Within PBEsol at r2SCAN's lattice, S replacing Si in 4H-SiC (4H polytype, charge +2, C3v symmetry) is found to have a mean distance from S to 4 C neighbours (for the defect's S) of 1.792 Å.